MoCl on a tetragonal MoSi₂(110) surface terminated by both Mo and Si atoms was studied in rev-vdW-DF2, where its d(Mo_ads–Si_surf), shortest equals 2.36 Å, its shortest Mo(adsorbate)–Mo(surface) bond length equals 2.41 Å and its Mo-Cl bond length of the adsorbed species equals 2.30 Å. Within rev-vdW-DF2, Mo(PF₃)₅ surface species on a Mo₃Si(110) slab with silicon termination (remark: a ligand is bound by another atom than usual) is found to have a d(Mo_ads–Si_surf), shortest of 2.69 Å, a d(F_ads–Mo_surf), shortest of 2.50 Å, a d(P_ads–Mo_surf), shortest of 2.33 Å, a longest intra-adsorbate Mo-P bond length of 2.39 Å, a longest intra-adsorbate F-P bond length of 1.65 Å and a Mo-F bond length of the adsorbed species of 2.53 Å.